DFT results

transition-state theory on r2SCAN+rVV10 with PBEsol's prefactor predicts that a single Sn adatom at a B step (with a triangular microfacet) of Pd(111) (remark: this method missed its lab check on barriers; the slab's magnetism may be an artefact) has an on-terrace surface-diffusion hopping rate per path at 25 °C of 6.7e+09 s⁻¹, an on-terrace surface-diffusion hopping rate per path at 100 °C of 2.1e+10 s⁻¹ and an on-terrace surface-diffusion hopping rate per path at 250 °C of 7.4e+10 s⁻¹.